DFT results

- C_i near the Al2O3/4H-SiC(0001) interface, 2.8 Å into the amorphous Al2O3 from interface 1, the Si face, (0001), of 4H-SiC against Al2O3, bonded to 1 Al + 2 O at charge +2, bonded to 2 Al + 1 H + 1 O at charge -2, Fermi level at the VBM of 4H-SiC, against graphite: HISS (remark: one site in one model; its rebonding leaves an atom further out short of a bond; the defect moves or rebonds away from this site; not checked against measurements) formation energy (q = 0) 4.01 eV, formation energy (q = -1) 6.22 eV, formation energy (q = -2) 9.38 eV
- Ga2O3 (amorphous), O atom (bonded to 3 Ga; 3.62 Å from the defect) at an O vacancy (charge 0; the missing O was bonded to 3 Ga; nearest metals Ga at 1.4 Å, Ga at 1.7 Å, Ga at 2.3 Å, Ga at 3.3 Å and Ga at 3.4 Å): LAK on r²SCAN geometries (remark: such values missed their lab check; a learned potential made the glass; includes a lasting rearrangement of the glass) NQCC C_Q for ¹⁷O 5.30 MHz
- a-In-Zn-O (cation ratio In:Zn = 1:5), Zn atom (bonded to 4 O at 1.92 to 2.01 Å), melt-quench model no. 3, without defects: LAK on r²SCAN geometries (remark: such values missed their lab check; a learned potential made the glass; the sign means little, as η is near 1) ⁶⁷Zn quadrupole coupling constant (C_Q) 14.9 MHz
- HfO2 (Pca21), F on O's site next to Mg on Hf's site, charge 0, spin 1/2, on the O site with 3 Hf at a mean 2.10 Å, about C1 symmetry, nucleus: O with 3 Hf at 2.05 to 2.14 Å, 2.76 Å from the atom with the most spin: r²SCAN on HSE06 geometries (remark: this charge is never the stable one; the electron may be partly the host's own; in a test radical the isotropic part was over 25% off the all-electron value) isotropic hyperfine parameter a for ¹⁷O -6.15 MHz, electron–nuclear dipolar coupling constant T for ¹⁷O (A∥ = A_iso + 2T) -4.67 MHz
- tetragonal germanium dioxide, Al–Si defect pair (AlGe–SiGe), global-minimum configuration found for each charge state: DD-r²SCAN (remark: the supercell may bias an open shell's anisotropy; not checked against measurements) dE_f/dε for biaxial strain in the (001) plane, tension positive, q = 0 43 meV/%, strain derivative of the defect formation energy under uniaxial tension along [100], charge state 0 11 meV/%
- TaN (P-62m), He migration by the interstitial mechanism, in the slowest direction, within the (001) plane: r²SCAN+rVV10 + harmonic transition-state theory on rescaled r²SCAN geometries and vibrations (remark: not checked against measurements; most of the impurity would be trapped at vacancies, so a measured diffusivity would be lower) base-10 logarithm of the diffusivity D (m²/s) at 100 °C -43.9, base-10 logarithm of the diffusivity D (m²/s) at 400 °C -27.1, base-10 logarithm of the diffusivity D (m²/s) at 800 °C -19.4, diffusion Ea (local Arrhenius slope, 400 °C) 2.77 eV, log10 D0 (D0 in m²/s, T = 400 °C) -6.3
- diamond(100)-(2×1) with 1 H per dimer carbon (2 per dimer), etch step (*C)2(*CH)CH + HCl(g) → (*C)(*CH)CHCl + *CH (HCl breaking the C-C back bond), 1.01 nm² surface cell: r²SCAN+rVV10 (remark: charges from the smooth valence density) Σq_Bader (gas-derived atoms, TS) -0.44 e, Σq_Bader (gas-derived atoms, products adsorbed) -0.36 e
- bixbyite In2O3 (Ia-3), Ga on In's site next to N on O's site, charge 0, spin 1/2, on the In site with 6 O at a mean 2.19 Å, about C1 symmetry: HSE06 hybrid DFT N↑ − N↓ summed over all Ga atoms -0.01 electrons, N↑ − N↓ summed over all In atoms 0.00 electrons, N↑ − N↓ summed over all N atoms 0.84 electrons, N↑ − N↓ summed over all O atoms 0.17 electrons